According to HSE06, Cr_{Ga} in Bi1 Ga1 O6 Te1 [P312, #149] has a trap level E_t − E_v (0/+1) of 0.58 eV, a trap depth E_c − E_t (0/+1) of 3.01 eV, a trap level E_t − E_v (-2/0) of 3.01 eV and a trap depth E_c − E_t (-2/0) of 0.58 eV.